Simulation summary

Crystal; System; Method; Remark; Computed band gap of the thin slab before the reaction step, including surface states [eV]; Computed band gap of the thin slab at the transition state, including surface states [eV]; Computed energy gap Eg of the thin slab with its surface states after reaction, before product desorption [eV]
Si(110) surface with each topmost Si atom bonded to one F atom; "etch step (*Si)(*SiF)SiF2 + H2O(g) → (*Si)SiF2(OH) + *SiHF (H2O breaking the Si-Si chain bond; once the site has reacted with 1 F2), 1.25 nm² cell"; r²SCAN+rVV10; its k-points omit Γ, so the gap may be too wide; 2.02; 1.48; 2.03